{"compound": "TiPt4", "space_group": "I4/m, No. 87", "method": "r2SCAN+rVV10", "heat of formation [eV atom⁻¹]": -0.65}
{"compound": "FeNiZn2", "space_group": "P4/mmm, No. 123", "method": "MS-PBEl", "heat of formation [eV atom⁻¹]": -0.12}